DFT results

Q: What does ωB97M-V//ωB97X-D3(BJ) give for the gas-phase dissociation RuCp(SiH3)(CO)2⁺ → RuCp(SiH3)(CO) + CO⁺ (remark: not checked against measurements)?
A: The dissociation energy D_0 is 8.24 eV.

Task: estimate the B2GP-PLYP-D3(BJ)//ωB97X-D3(BJ) result for the CClI + H⁺ + 2e⁻ channel in the electron ionization of gas-phase CHClI (remark: not checked against measurements).
Answer: minimum energy thermochemically required for the reaction at 0 K 17.37 eV

Task: estimate the r2SCAN result for Fe at the Hf position (FeHf) in monoclinic HfO2 (P2_1/c, No. 14) (N↑ − N↓ equivalent to 6 μB at q = +2 and 5 μB at q = +1) (remark: the same atoms are lower as another defect; the spin is unsure; one charge would lose its carrier to a band; the host itself traps this carrier about as well; this method missed its lab check).
Answer: E(+2/+1) - E_VBM -0.26 eV and E_CBM - E(+2/+1) 4.84 eV

Q: What does HSE06 give for an interstitial N atom complexed with an interstitial N atom (N_{i}–N_{i}) in 4H-SiC (P6_3mc, No. 186) (4H polytype, charge -1, spin 1/2, about C1 symmetry, nucleus: N with 1 C at 1.38 Å and 3 Si at 1.80 to 2.01 Å, part of the defect and with the most spin) (remark: this charge is never the stable one)?
A: The p-projected spin magnetization within the atom's PAW sphere is 0.287 electrons.